Computed values

## one Pt atom on free-standing monolayer 1H-MoS2 with one S vacancy in the upper face, at 4% biaxial tension, where it lands from below
r²SCAN+rVV10 results
Bader charge of Pt: 0.09 e
Hirshfeld-partitioned spin magnetization on Pt: 0.00 μB
total spin magnetic moment: 0.0 μB
shortest Pt–S interatomic distance: 2.27 Å
shortest Pt–Mo interatomic distance: 2.62 Å

## SiH3CH3 adsorbed on Si-terminated MnP-type RhSi(011) (axes b < a < c) precovered with 8.8 Cl per nm², 1.58 nm² cell
rev-vdW-DF2 results
remark: this method missed its lab check on clean surfaces; a pose with a barely broken bond is lower; an adsorbed state may be short-lived; it binds differently on the clean surface
change in E$_{ads}$ with respect to the pristine surface (positive = less strongly bound): 0.23 eV

## clean ($\bar{1}$11)-oriented monoclinic HfO$_2$ surface, C atom (bonded to 3 H and C; one of 2 alike) of intact adsorbed acetylacetone (enol), adsorbed at an areal density of 0.76/nm²
r²SCAN ΔSCF on r²SCAN+rVV10 geometries results
remark: not checked against measurements; at best metastable, as a reacted form is lower
C 1s BE shift relative to the free Hacac molecule (C bonded to 3 H and C), 2-atom average: -1.05 eV
initial-state part of the C 1s shift (relative to C bonded to 3 H and C in gaseous Hacac, a mean over 2 such atoms): 0.24 eV
final-state (screening) part of the C 1s shift (relative to C bonded to 3 H and C in gaseous Hacac, a mean over 2 such atoms): -1.29 eV

## HfO$_2$ in the tetragonal P42/nmc phase with 6.25% aluminum and 6.25% vanadium substitution on the cation sublattice, no applied stress, one SQS realization with cell contents Hf$_{28}$Al$_2$V$_2$O$_{64}$
LDA results
remark: the same calculation in r2SCAN+rVV10 missed its lab check; the tetragonal cell is distorted, and is tetragonal only on average
E − E_Pca2_1: -13.9 meV per formula unit

## wurtzite gallium nitride, pair made of gallium-site manganese and a beryllium interstitial, charge +1, spin 5/2, about Cs symmetry, nucleus: N with 1 Be at 1.66 Å, 3 Ga at 1.98 to 2.06 Å and 1 Mn at 2.18 Å, 2.18 Å from the atom with the most spin, mean of 2 alike
r²SCAN on HSE06 geometries results
remark: in a test radical the isotropic part was over 25% off the all-electron value
isotropic part of the nitrogen-14 hyperfine tensor: 4.03 MHz
¹⁴N anisotropic hyperfine constant b (A∥ = a + 2b): 0.48 MHz

## amorphous In-Ga-Zn-O (In:Ga:Zn = 3:2:1), O atom (bonded to 3 In and 1 Ga at 1.94 to 2.31 Å), pristine, quenched model 4
r²SCAN with semicore states results
remark: such values missed their lab check; a learned potential made the glass; the sign means little, as η is near 1
¹⁷O quadrupolar coupling constant C_Q: 1.52 MHz

## Mn at the Σ11 (113)[1-10] symmetric tilt grain boundary in bcc Mo, substituting for Mo, 3.04 solute atoms per nm²
PBEsol + Landauer transport results
remark: the same calculation in r2SCAN missed its lab check on pure metals' clean boundaries; the functionals differ widely on the added resistance; what a magnetic solute adds depends strongly on the functional; the functionals differ on the solute's moment; may not be converged; its magnetic state is unsure
solute contribution to the specific grain boundary resistance: 0.052 fΩ m²
areal resistance: 0.869 fΩ m²
average electron reflection coefficient: 52.2 %
ballistic Landauer conductance per unit area: 0.6011 ×10¹⁵ S/m²

## clean ($\bar{1}$11)-oriented monoclinic ZrO$_2$ surface, surface O atom (bonded to 3 Zr, and to Zr of the adsorbate; 0.4 Å below the adsorbate-free surface's top heavy atom) beside intact adsorbed Zr(NEtMe)4, adsorbed at an areal density of 0.75/nm²
r²SCAN on r²SCAN+rVV10 geometries results
Bader atomic charge q(O) in the electronic ground state: -1.38 e
Bader charge on O in the core-hole state, including the charge of the hole: -0.85 e

## palladium silicide (Pd$_2$Si) (P$\bar{6}$2m, No. 189), silicon-site lithium, lowest-energy inequivalent site, rich limits bounded by the elemental phases or spontaneous vacancy formation, competing compounds not considered
r²SCAN results
remark: not checked against measurements
solution energy of Li under Pd-rich conditions, relative to bulk Li: -1.43 eV
solution energy of Li under Si-rich conditions, relative to bulk Li: 0.64 eV

## Ta solute at the fcc Ir Σ5 (001) twist boundary, solute in place of Ir, solute density per area 1.35 nm⁻²
r²SCAN results
minimum Ta–Ir separation: 2.65 Å
Ta solute Bader net charge: 1.78 e
increase in normal expansion over the pure, solute-free grain boundary: 0.01 Å

## zinc-blende ZnS (F-43m), Sn on Zn's site
r²SCAN results
Q$_{Bader}$(Sn), q = +2: 1.66 e
Q$_{Bader}$(Sn), q = +1: 1.29 e
Q$_{Bader}$(Sn), q = 0: 1.05 e

## the aqueous cleavage of the Si-N bond of Si(NHSiH3)2F-NHSiH3 (a cluster model of silicon nitride) by water (helped by HF), 3 further explicit waters, etchant at 1 mol/L, associative path
B3LYP-D4/C-PCM results
remark: this method missed its lab check; another of the molecules may react from a side branch more easily; ωB97M-V's Si-N barriers are far below those from measured etch rates
increase in Gibbs energy at 25 °C across the pair of points setting the barrier in ωB97M-V: 68.0 kJ mol⁻¹

## ScF3(100) at its sixfold site, reaction Sc(OCH3)* + 2 F* → Sc vacancy + ScF2(OCH3)(g) at a top Sc atom (originally bonded to 6 F), 1.62 nm² cell
ωB97M-V//r²SCAN+rVV10 results
remark: not checked against measurements; includes a rearrangement of the surface; the vacancy's form may be peculiar to r2SCAN+rVV10
etch product desorption energy: 4.81 eV

## clean Ta(110) surface after uptake of 4.3 O atoms/nm², removal of one surface atom as TaO2(g), 0.92 nm^2 surface supercell
r²SCAN+rVV10 results
remark: not checked against measurements; an upper bound
E$_{removal}$ (easiest site found, any ligands from the surface): 10.31 eV

## initially clean Si(100)-p(2×2) buckled-dimer surface with Cl at a coverage of 10.2 × 10¹⁴ cm⁻², one impact of a neutral 15 eV Ar atom, θ = 0°, impact point 0.1 Å from the uppermost Si atom, impact parameter 1.85 Å to an Cl at +1.0 Å and 0.10 Å to an Si at 0 Å relative to the top, T$_s$ = 0 K, depth positive below the highest host atom, negative above
r²SCAN molecular dynamics results
remark: one trajectory, not a mean
instantaneous separation r between the projectile and its nearest neighbour at 1.3 fs: 3.69 Å
instantaneous separation r between the projectile and its nearest neighbour at 8.9 fs: 3.14 Å
instantaneous separation r between the projectile and its nearest neighbour at 16.7 fs: 2.65 Å
instantaneous separation r between the projectile and its nearest neighbour at 24.9 fs: 2.30 Å
instantaneous separation r between the projectile and its nearest neighbour at 35.9 fs: 1.80 Å
instantaneous separation r between the projectile and its nearest neighbour at 38.4 fs: 1.79 Å

## the aqueous cleavage of the Si-C bond of Si(OH)2F-CH2SiH3 (a cluster model of SiC or SiCO) by F⁻ with NH4⁺, 3 further explicit waters, etchant at 1 mol/L, its parts already together, associative path
ωB97M-V/SMD//B3LYP-D4 results
remark: this method missed its lab check
electronic energy change on forming the reactant complex from the isolated reactants: -53.8 kJ mol⁻¹
electronic energy of TS1 (Si–F bond formation) relative to the isolated reactants: -41.2 kJ mol⁻¹
electronic energy of the intermediate adduct with respect to the isolated reactants: -62.1 kJ mol⁻¹
electronic energy of the second transition state (Si–C bond breaking with hydrogen transfer) with respect to the isolated reactants: 86.3 kJ mol⁻¹
ΔE$_{elec}$ of the product complex vs. separated reactants: -147.1 kJ mol⁻¹

## an O vacancy near the interface of GeO2 on Ge(111), 1.4 Å into the amorphous GeO2 from interface 1, at a site bonded to 2 Ge
TASK results
remark: one site in one model; one charge is only metastable; not converged with the cell's size; the same calculation in HSE06 missed its lab check
thermodynamic charge-state transition energy (+2/+1) from the top of the germanium valence band: -0.54 eV
thermodynamic charge-state transition energy (+1/0) from the top of the germanium valence band: -1.83 eV

## Sn substituting for Nb in amorphous NbN, unweighted average over sites
r²SCAN results
remark: a learned potential made the glass
Bader charge of Sn: 0.91 e
Bader volume of Sn: 16.0 Å3
on-site magnetic moment of Sn: 0 μB
nearest-neighbor distance of Sn: 2.21 Å

## the reactant complex of the gas-phase ligand exchange ReCl5 + BH3 → ReHCl4 + BH2Cl, triplet
ωB97M-V//ωB97X-D3(BJ) results
remark: not checked against measurements; strong spin-orbit coupling is left out
H − H(separated reactants) at 298 K: -23.8 kJ mol⁻¹

## amorphous InGaZnO4 (cooled at 3 K/ps), O atom (bonded to 1 In and 2 Ga; 2.68 Å from the defect) at interstitial H (charge +1; as a hydroxyl; nearest metals Ga at 2.2 Å, Zn at 2.4 Å, Zn at 2.4 Å, Zn at 2.5 Å and In at 2.7 Å)
r²SCAN results
remark: such values missed their lab check; a learned potential made the glass
¹⁷O quadrupolar coupling constant C_Q: 5.71 MHz
EFG asymmetry parameter η: 0.18

## short-circuited Ni(001)/Hf$_{0.5}$Zr$_{0.5}$O$_2$(100)/Ni(001) capacitor with a tetragonal (P42/nmc) film, 8 cation planes thick, ordered alloy, clamped to the polar phase's lattice, pseudocubic indices, fourfold axis in the plane along the polar phase's long axis, fcc Ni strained to fit the film, abrupt single-domain model
r²SCAN+rVV10 results
remark: the same calculation in HSE06 missed its lab check
interfacial E$_C$ − E$_F$ (top and bottom average): 1.21 eV
hole barrier height averaged over both interfaces: 3.64 eV

## bulk BaF2 (Fm-3m), etch reaction BaF2(s) + NH3(g) → BaF2(NH3)(g)
r²SCAN+rVV10 results
net reaction energy per atom removed: 3.34 eV

## reaction Al(C2H5)(dmap)* → Al(C2H5)* + dmap* on Al/Cu-terminated η2-CuAl(001) (axes b < c < a), dmap: 1-dimethylamino-2-propoxide
RPBE//rev-vdW-DF2 results
remark: this method puts whole depositions too far uphill
reaction energy for separately adsorbed reactants and products: 0.24 eV

## layered hexagonal (held flat) ZnO with Cd on 8.33% of the cation sites, clamped to the wurtzite phase's (0001) plane at -3% biaxial strain, one quasi-random Zn44Cd4O48 cell
HSE06 on r²SCAN+rVV10 geometries results
remark: not checked against measurements
ΔE vs. wurtzite film: 363.0 meV per formula unit